According to B3LYP-D4/C-PCM, the first transition state in the aqueous cleavage of the Si-B bond of Si(OH)3-BH3⁻ (a cluster model of boron-doped silicon) by water (3 further explicit waters, in pure water, direct path with no adduct; at this point: 2 H transfers) has a Si(central)–B(leaving) bond length of 2.003 angstrom and an imag. freq. (abs. value) of 529 cm⁻¹. According to B3LYP-D4/C-PCM, the first transition state in the aqueous cleavage of the Si-B bond of Si(OH)3-BH3⁻ (a cluster model of boron-doped silicon) by OH⁻ (3 further explicit waters, etchant at 1 mol/L, dissociative path; at this point: Si-B breaks and 2 H transfers) (remark: continuum solvation is poor at so high a charge) has a Si(central)–B(leaving) bond length of 2.081 angstrom and an imag. freq. (abs. value) of 1379 cm⁻¹. According to B3LYP-D4/C-PCM, the intermediate in the aqueous cleavage of the Si-B bond of SiH2(OH)-BH3⁻ (a cluster model of boron-doped silicon) by OH⁻ (3 further explicit waters, etchant at 1 mol/L, direct path with no adduct; at this point: with the bond whole) (remark: continuum solvation is poor at so high a charge) has a Si(central)–B(leaving) bond length of 2.454 angstrom. According to B3LYP-D4/C-PCM, aqueous Si(OH)3-BH3⁻ (prior to attack on the bond marked by the dash) has a Si(central)–B(leaving) bond length of 1.974 angstrom.